Computed values

Compound  Space group  System  Theory  Remark  Result
vacant O site near the interface of (001)-oriented monoclinic HfO2 on amorphous SiO2  -  0.8 Å into the monoclinic HfO2 from interface 2, total charge +2, reaction: H in the O vacancy + H on a nearby anion → the vacancy + H2  HSE06 + transition-state theory with a kT/h prefactor  one path at one site in one model; not checked against measurements  log10 of the forward rate constant (s⁻¹) from the ZPE-corrected barrier at 125 °C -1.5; log10 of the forward rate constant (s⁻¹) from the ZPE-corrected barrier at 400 °C 4.6
Ta  Im-3m  Fe diffusion via vacancies, substituting for Ta, as a complex with a vacant Ta site  RPBE on r2SCAN geometries  -  magnetic moment of Fe in the lowest-energy state 0 Bohr magnetons
amorphous indium gallium zinc oxide with an atomic ratio of In:Ga:Zn = 10:1:1  -  O atom (bonded to 4 In; 3.05 Å from the defect) at interstitial H (charge +1; as a hydroxyl; nearest metals In at 2.7 Å, In at 2.7 Å, In at 2.7 Å, In at 3.2 Å and In at 3.2 Å)  LAK on r2SCAN geometries  such values missed their lab check; a learned potential made the glass; the structure isn't a minimum in HSE06  nuclear quadrupole coupling constant C_Q of ¹⁷O 2.18 MHz
bcc-W Σ17(530)[001] STGB (solute: O)  -  1.14 at/nm² of solute  DFT-PBEsol  the same calculation in r2SCAN missed its lab check  solute segregation energy from its most stable site in bulk W to the most favourable segregation site (negative for exothermic segregation) -2.82 eV
Cl-adsorbed Au(111) (θ = 4.6 Cl/nm², initially adsorbate-free surface)  -  reaction Cl(g) → Cl(surface), 0.87 nm² surface cell  rev-vdW-DF2//r2SCAN+rVV10  r2SCAN+rVV10 missed its lab check  avg. reaction energy, zero to current coverage -2.44 eV
dissociative step Si2Cl6* → 2 SiCl3* on the Si-terminated TaSi2(10-12) slab precovered to 5.2 I nm⁻²  -  surface cell area 1.53 nm²  RPBE//rev-vdW-DF2  only an estimate, as no saddle converged  TS energy vs. gas-phase reactant 2.53 eV
α-quartz GeO2  P3_121  V_O-Al_Ge associate, ground-state structure at each charge state q  DFT-HSE06  not checked against measurements  min eig(Pij), elastic dipole tensor, q = +1, EF − E_VBM = 0 (positive for expansion) -11.0 eV; middle of the three eigenvalues of the elastic dipole P, charge state q = +1, Fermi level pinned at the VBM, P > 0 for expansion 0.1 eV; highest principal component of the elastic dipole tensor, P_max (charge state +1, Fermi level at the valence band maximum, positive for expansion of the host) 4.0 eV
thermal ALD of MoSi2 on Si-terminated hexagonal MoSi2(10-11) from Mo((CH3)3CN)2(N(CH3)2)2, then SiH3CH3  -  doses: 10 Pa for 2 s then 100 Pa for 10 s, with 5 s purges  a mean-field microkinetic model on rev-vdW-DF2 (worse than guessing on published processes)  this model missed its lab check; growth from the precursor alone may be false; the model has no sink for the precursor's carbon, so any that stays limits growth; saturation is unsure, as dense layers rebuild the surface; no growth of MoSi2, with solid SiC favoured; that may be false, as this functional puts deposition too far uphill  net Mo deposition per ALD cycle at 400 °C 0.00 atoms/nm²; net Si deposition per ALD cycle at 400 °C 0.00 atoms/nm²
α-cristobalite SiO2(101) with 4.9 single silanols per nm²  -  surface O atom (bonded to Si, and to N of the adsorbate; 0.1 Å above the adsorbate-free surface's top heavy atom) beside reacted atomic N (turned into NH (with H from the slab, on O)), coverage 0.61 per nm²  HSE06 ΔSCF on r2SCAN+rVV10 geometries  its lab check passed, but had no case like this; other products may be lower  O 1s binding energy (referenced to the vacuum level of the adsorbate-free surface, calibrated to one measured line) 539.66 eV; XPS chemical shift of O 1s from the substrate component 1.70 eV
amorphous indium gallium zinc oxide with an atomic ratio of In:Ga:Zn = 1:4:1  -  O atom (bonded to 3 Ga; 2.74 Å from the defect) at interstitial H (charge -1; as a hydroxyl; nearest metals Ga at 2.5 Å, Ga at 2.6 Å, In at 2.8 Å, Ga at 2.8 Å and Ga at 3.6 Å)  HSE06 on r2SCAN geometries  such values missed their lab check; a learned potential made the glass; metals trap two of the electrons, and in HSE06 such forms are almost never as stable as charge +1  nuclear quadrupole coupling constant C_Q of ¹⁷O 5.28 MHz
Al(acac)(CH3) → Al(CH3) + acac, all adsorbed on Mo(111)  -  acac: acetylacetonate  RPBE//rev-vdW-DF2  -  energy barrier for the surface reaction from the adsorbed initial state 1.47 eV
gaseous CoH(CO)2  -  name: dicarbonylhydridocobalt  B2GP-PLYP-D3(BJ)//ωB97X-D3(BJ)  not checked against measurements; the double hybrid and the other functionals disagree; spin-contaminated; this method's vertical and adiabatic electronic energies are in an impossible order, so at least one is poor  adiabatic electron affinity (AEA) 0.46 eV
the reaction MoOCl4* → MoOCl3* + Cl* on Si-terminated Mo3Si(110) precovered with 14.8 H per nm²  -  1.35 nm² cell  harmonic transition-state theory on rev-vdW-DF2  this method missed its lab check on clean surfaces' barriers; the saddle has no imaginary mode on a rigid slab; the layer rearranges into a higher form than its reference, and a lower one may exist; any barrier to entering the layer is left out; may be too fast, as any rise to the separated fragments isn't counted  log10 γ (reaction probability per gas-phase collision with the surface, no blocking by the layer, 300 °C) 0.0
InAl3P4  P-43m  Pd_Al, ordered compound, μi set to the pure elements  DFT-HSE06  a hybrid suits this metal reservoir poorly; not checked against measurements  defect formation energy at mid-gap 2.47 eV; thermodynamically stable charge state at EF = E_VBM + Eg/2 -1 e; charge-state +1 formation energy (EF at the VB maximum) 2.12 eV; charge-state 0 formation energy (EF at the VB maximum) 2.64 eV; charge-state -1 formation energy (EF at the VB maximum) 3.67 eV; charge-state -2 formation energy (EF at the VB maximum) 5.50 eV
C substituting for Si at the coincidence interface of C54 TiSi2(001) with Ru(0001)  -  one solute atom every 0.79 nm², ruthenium strained 2% and 1.4% to fit a 1:3 ratio of surface cells at 29.9° rotation, in the setting with a shortest and c longest  DFT-r2SCAN  this method missed its lab check; an idealized interface, with no sites tried inside the Ru; may depend strongly on the coverage; the conductor would break within itself first  Rice-Wang strengthening energy per solute atom (positive = strengthening, negative = embrittling), solute remaining on the Ru surface -1.96 eV; change in work of separation per unit area (solute on the Ru fracture surface) -0.40 J m-2
the gas-phase dissociation VO(OEt)3⁺ → V(OEt)3⁺ + O  -  -  ωB97M-V//ωB97X-D3(BJ)  not checked against measurements  reaction energy for dissociation at 0 K 3.18 eV
a-GaZnO (Ga:Zn = 2:1)  -  O atom (neighbours Ga at 1.79 Å (which has 4 O), Ga at 1.88 Å (4 O), Ga at 1.98 Å (3 O); 3.05 Å from the defect) at an O vacancy holding one H (charge -1; as H on metal; the missing O was bonded to 3 Ga; nearest metals Ga at 1.5 Å, Ga at 1.7 Å, Ga at 2.1 Å, Zn at 3.6 Å and Ga at 3.6 Å)  HSE06 on r2SCAN geometries  such values missed their lab check; a learned potential made the glass; metals trap two of the electrons  nuclear quadrupole coupling constant C_Q of ¹⁷O 5.84 MHz; asymmetry parameter η of the electric field gradient tensor 0.24
amorphous In-Ga-Zn oxide (In:Ga:Zn = 2:1:2)  -  O atom (neighbours Ga at 1.88 Å (which has 4 O), In at 2.06 Å (4 O), In at 2.23 Å (6 O); 1.68 Å from the defect) at an O vacancy (charge +2; the missing O was bonded to 1 In, 1 Ga and 1 Zn; nearest metals Ga at 1.9 Å, Zn at 2.0 Å, In at 2.6 Å, Ga at 3.3 Å and Ga at 3.3 Å), 1 eV broadening, energy scale calibrated to ZnO's measured peak  r2SCAN with half a core hole  such values missed their lab check; a learned potential made the glass; includes a lasting rearrangement of the glass  X-ray absorption onset E_onset at the O K edge (0.25 Mb criterion) 531.39 eV; E_centroid (O K-edge XAS, 528–548 eV) 538.56 eV; energy of the 1st of 2 peaks in the oxygen K-edge X-ray absorption spectrum 533.4 eV; energy of the 2nd of 2 peaks in the O K-edge XANES 539.4 eV
monoclinic HfO2  -  F_i-Ba_Hf associate, charge 0, spin 1/2, about C1 symmetry, nucleus: Ba with 1 F at 2.40 Å and 7 O at 2.41 to 2.70 Å, part of the defect, 2.43 Å from the atom with the most spin  DD-PBE0 on HSE06 geometries  a lower, rearranged state exists; the isotropic part lacks core polarization  isotropic ¹³⁷Ba hyperfine coupling a 90.9 MHz; anisotropic ¹³⁷Ba hyperfine parameter b (A∥ = a + 2b) 53.5 MHz
HfZrO4  Pc  N_O-N_O associate, polar orthorhombic phase, Hf and Zr in alternate (001) planes, charge +1, spin 1/2, on the O site with 1 Hf and 2 Zr at a mean 2.11 Å and the O site with 1 Hf and 2 Zr at a mean 2.11 Å, about C1 symmetry, nucleus: Zr with 6 O at 2.11 to 2.34 Å and 1 N at 2.19 Å, 3.03 Å from the atom with the most spin  DFT-HSE06  the isotropic part lacks core polarization  Zr-91 spin-dipolar hyperfine constant A_dip (A∥ = A_iso + 2A_dip) -7.89 MHz
alpha-Al2O3  R-3c  Si_Al-C_O associate, charge 0, spin 1/2, about C1 symmetry, nucleus: Al with 5 O at 1.86 to 2.04 Å and 1 C at 2.00 Å, 2.0 Å from the atom with the most spin  DFT-HSE06  the isotropic part lacks core polarization  a_iso(²⁷Al) 32.8 MHz; b(²⁷Al) = (A∥ − A_iso)/2 5.08 MHz
product complex of the gas-phase protolysis Ni(CH2CHCH2)Cp + CH3SH → Ni(CH2CHCH2)(CH3S) + CpH  -  singlet spin state  r2SCAN-D4//ωB97X-D3(BJ)  not checked against measurements  relative enthalpy at 298 K (vs. separated reactants) -2.3 kJ mol⁻¹
V2N  P-31m  Na migration by the vacancy mechanism, on V's site, paired with a vacancy of V  PBEsol on r2SCAN geometries  not checked against measurements; activation energies built on it missed their lab check  migration energy for three-dimensional diffusion 3.32 eV; maximum saddle-point energy of the dopant-moving jumps, with the lowest dopant–vacancy pair as zero 1.62 eV
reaction ZrCpCl2* + Al(CH3)2Cl2* → Zr(CH3)CpCl2* + Al(CH3)Cl2* on Al-terminated D023-ZrAl3(110)  -  -  r2SCAN+rVV10//rev-vdW-DF2  this method puts whole depositions too far uphill  reaction energy for separately adsorbed reactants and products 0.00 eV
bare Rh(111)  -  ordered monolayer of the alkyne C20H38 (R-C≡CH → RCC* + ½ H2, R = octadecyl), 4.02 molecules per nm², 1 per cell  BEEF-vdW on rev-vdW-DF2 geometries  this kind of calculation missed its lab check; such changes were mostly too negative  WF shift vs. uncoated substrate -1.33 eV
a-InZnO (In:Zn = 1:3)  -  Zn atom (bonded to 4 O; 3.53 Å from the defect) at two interstitial H from a split H2 (charge 0; as one H on metal and a hydroxyl; the metals nearest to either H are Zn at 1.6 Å, Zn at 1.7 Å, Zn at 2.5 Å, Zn at 2.5 Å and In at 2.7 Å)  DFT-r2SCAN  such values missed their lab check; a learned potential made the glass; includes a lasting rearrangement of the glass  QCC C_Q for Zn-67 -18.8 MHz; asymmetry parameter η of the electric field gradient tensor 0.42
Gd-doped polar orthorhombic HfO2 (Pca2₁) with Gd on 6.25% of cation sites and charge-compensating vacancies on 1.56% of O sites  -  on a (111) polar-phase template at -3% epitaxial strain, in its own energetically favored orientation, one Hf30Gd2O63 quasirandom configuration  DFT (LDA)  not checked against measurements  shortest pseudocubic lattice parameter 4.968 angstrom; intermediate edge length of the pseudocubic cell 5.004 angstrom; longest cell edge in the pseudocubic setting 5.131 angstrom
one Ne atom on free-standing monolayer 1H-MoS2 with a vacancy of one Mo and three of its S neighbours (cut from the upper face)  -  in its physisorption well on the way out below  r2SCAN+rVV10  the defect has reconstructed, with an atom moved to another site  height above the mid-plane of the sheet -3.36 angstrom; radial distance from the surface normal through the defect centre 1.76 angstrom; Bader charge on Ne -0.02 e; minimum Ne(guest)–Mo(sheet) distance 3.76 angstrom; minimum Ne(guest)–S(sheet) distance 3.54 angstrom; displacement of the most displaced sheet atom 0.01 angstrom
gas-phase ligand-exchange reaction PtF6 + TiCl4 → PtClF5 + TiCl3F  -  -  PW6B95-D3(BJ)//ωB97X-D3(BJ)  not checked against measurements; strong spin-orbit coupling is left out  ΔHr(T = 298 K) -105.5 kJ mol⁻¹
GaSe-type AlTe in a parallel bilayer, interlayer slip from the AbbA BccB to the AbbA CaaC stacking  -  registry given bottom first, anions in caps  DFT (LDA)  the same calculation in r2SCAN+rVV10 missed its lab check  FK-model width of a shear domain boundary 3.84 nm
a-InGaZnO4 (cooling rate 270 K/ps)  -  O atom (neighbours Ga at 1.88 Å (which has 4 O), Ga at 1.92 Å (4 O), In at 2.23 Å (4 O); 2.97 Å from the defect) at an O vacancy holding one H (charge 0; as H on metal; the missing O was bonded to 1 In and 2 Ga; nearest metals Ga at 1.7 Å, Ga at 1.7 Å, Zn at 2.9 Å, In at 3.4 Å and Zn at 3.5 Å)  HSE06 on r2SCAN geometries  not checked against measurements; a learned potential made the glass; this form is never the stable one in HSE06  ¹⁷O isotropic hyperfine coupling constant -56.9 MHz; principal value of A(¹⁷O) with the smallest magnitude -46.3 MHz; intermediate-magnitude principal value of the ¹⁷O hyperfine tensor -46.4 MHz; ¹⁷O hyperfine principal value (largest in magnitude) -78.2 MHz
Si(100)-(2×1), with one H on each dimer atom  -  band of the C-C stretch of CH bonded to two C (mixed with the Si-C stretch of C bonded to two C and Si; bend of CH bonded to two C; the 4th highest in wavenumber of 4 such; one mode per cell) at the reacting site after the step Si-H* + SiPh(OMe)3 → Si-SiPh(OMe)2* + MeOH, 1.2 nm² cell  DFT-PBEsol  the product may have lower forms  mean bond length ⟨r⟩ of the stretching bonds 1.401 angstrom